According to DFT (r2SCAN), FeCo3Pd (P-1) (+1.5% uniaxial strain along [010], other dimensions held) has a near-Fermi-level density of states (DOS, window half-width ≈ 0.4 eV) of 0.799 states/eV per atom, a spin polarization near the Fermi level of -68.65 % and a maximum site-projected spin moment of 2.991 μB.

According to WC, TiPd intermetallic (P4/mmm, #123) has a calculated bandgap energy of 0.00 eV.